crystal, case, method, remark, "enthalpy minus the summed enthalpies of the isolated reactants, all at 298 K [kJ mol⁻¹]"
prereaction complex for gas-phase formation of VO(NH2NH)Cl2 and HCl from VOCl3 and N2H4 by protonolysis, singlet state, r²SCAN-D4//ωB97X-D3(BJ), not checked against measurements, -77.1
reactant complex of the gas-phase abstraction Co(tmeda)Cl2 + OH → Co(CH3N(CH3)CH2CHN(CH3)CH3)Cl2 + H2O, triplet; tmeda: tetramethylethylenediamine, r²SCAN-D4//ωB97X-D3(BJ), not checked against measurements; spin-contaminated, -181.9
product complex of the gas-phase protolysis Pt(CH2CHCH2)2 + CH3C(O)OH → Pt(CH2CHCH2)(CH3C(O)O) + CH3CHCH2, singlet state, PBE0-D3(BJ)//ωB97X-D3(BJ), not checked against measurements, -48.3
the reactant complex of the gas-phase ligand exchange TaH2Br3 + AlH3 → TaH3Br2 + AlH2Br, singlet, PW6B95-D3(BJ)//ωB97X-D3(BJ), not checked against measurements, -144.5